Computed values

Within r2SCAN+D3, Ta3SeI7 (space group No. 156) is found to have a net magnetization of 0.00 μ_B/atom. LiAl2 (space group Fd-3m) was studied in r2SCAN meta-GGA, where its net magnetization equals 0.00 μ_B/atom. Within r2SCAN+U, SrNiRuO6 (space group No. 149) is found to have a net magnetization of 0.22 μ_B/atom. zinc indium sulfide (ZnIn2S4) (space group No. 164) was studied in r2SCAN+rVV10, where its net magnetization equals 0.00 μ_B/atom. Within r2SCAN meta-GGA, HfOsB (space group No. 189) is found to have a net magnetization of 0.00 μ_B/atom. Within r2SCAN meta-GGA, AgFeOF2 (space group Imma) is found to have a net magnetization of 0.00 μ_B/atom. BaZnOS (space group Cmcm) was studied in r2SCAN+rVV10, where its net magnetization equals 0.00 μ_B/atom. Within r2SCAN meta-GGA, LaMgBeH7 (space group P212121) is found to have a net magnetization of 0.00 μ_B/atom. Within r2SCANh, CaSiN2 (space group I-42d) is found to have a net magnetization of 0.00 μ_B/atom. CsFeSe2 (space group No. 15) was studied in r2SCAN+rVV10, where its net magnetization equals 0.75 μ_B/atom. InSiI5 (space group P21/m) was studied in r2SCAN+rVV10, where its net magnetization equals 0.00 μ_B/atom. Within r2SCAN+rVV10, TlPdBr3 (space group No. 55) is found to have a net magnetization of 0.00 μ_B/atom. Within r2SCAN+rVV10, Cu2Hg(CN)4 (space group No. 1) is found to have a net magnetization of 0.00 μ_B/atom. Li2MoO2F (space group No. 36) was studied in r2SCAN+U, where its net magnetization equals 0.00 μ_B/atom. WMoF6 (space group P31c) was studied in r2SCAN meta-GGA, where its net magnetization equals 0.00 μ_B/atom. Within r2SCAN meta-GGA, CuZn2AlSe4 (space group No. 82) is found to have a net magnetization of 0.00 μ_B/atom.